Computed values

r2SCAN molecular dynamics run on amorphous HfO2 with 6.7 OH per nm², then modified (OH replaced by F: 0.8 per nm²), recoil ejection of F from the surface, kick along the outward normal to the F atom, which has 1 F-Hf bond to the surface and is outermost, 1.19 nm² cell at 0 K, one trajectory after a recoil of 8.367 eV (remark: the fragment may still share charge with the slab where its flight was stopped; a learned potential made the glass) finished: F restoring force (t = 5.97 fs) = 2.81 eV/Å, F restoring force (t = 12.51 fs) = 2.44 eV/Å, F restoring force (t = 18.52 fs) = 1.94 eV/Å, F restoring force (t = 26.44 fs) = 1.43 eV/Å, F restoring force (t = 35.11 fs) = 1.01 eV/Å, F restoring force (t = 42.61 fs) = 0.89 eV/Å
r2SCAN molecular dynamics run on initially bare Si(100), with buckled dimers (p(2×2)), then modified (added F: 1.7 per nm²), recoil ejection of F from the surface, kick along the outward normal to the F atom, which has 1 F-Si bond to the surface and is outermost, 1.18 nm² cell at 0 K, one trajectory after a recoil of 6.785 eV finished: F restoring force (t = 6.78 fs) = 3.91 eV/Å, F restoring force (t = 14.93 fs) = 2.94 eV/Å, F restoring force (t = 23.28 fs) = 2.15 eV/Å, F restoring force (t = 35.69 fs) = 1.10 eV/Å, F restoring force (t = 50.7 fs) = 0.39 eV/Å, F restoring force (t = 67.66 fs) = 0.22 eV/Å
r2SCAN molecular dynamics run on rearranged form of amorphous SiO2 with OH, then modified (added HF: 0.7 per nm²), recoil ejection of F from the surface, individual trajectory of fluorine recoiling perpendicularly outward from 1.47 Å below the slab's highest atom, initial kinetic energy 9.178 eV, 1 F–Si bond to the surface, 0 K, 1.45 nm² cell (remark: a learned potential made the glass) finished: F restoring force (t = 5.75 fs) = 4.29 eV/Å, F restoring force (t = 12.3 fs) = 3.90 eV/Å, F restoring force (t = 18.69 fs) = 3.06 eV/Å, F restoring force (t = 27.52 fs) = 1.67 eV/Å, F restoring force (t = 38.02 fs) = 0.79 eV/Å, F restoring force (t = 50.02 fs) = 0.40 eV/Å
r2SCAN molecular dynamics run on pristine W(110) after an uptake of 10.6 F atoms nm⁻², recoil ejection of F from the surface, single recoil event of 5.636 eV, outermost F knocked outward at 0° to the surface normal, 2 F-W bonds to the substrate, 0.85 nm² supercell at 0 K finished: F restoring force (t = 7.4 fs) = 3.35 eV/Å, F restoring force (t = 16.26 fs) = 2.73 eV/Å, F restoring force (t = 25.55 fs) = 1.81 eV/Å, F restoring force (t = 39.61 fs) = 0.74 eV/Å, F restoring force (t = 56.31 fs) = 0.20 eV/Å
r2SCAN molecular dynamics run on fluorinated monoclinic ZrO2(001), with 7.5 bridging F per nm², recoil ejection of F from the surface, single recoil event of 8.43 eV, outermost F knocked outward at 0° to the surface normal, 2 F-Zr bonds to the substrate, 1.07 nm² supercell at 0 K (remark: the fragment may still share charge with the slab where its flight was stopped) finished: F restoring force (t = 56.61 fs) = 0.38 eV/Å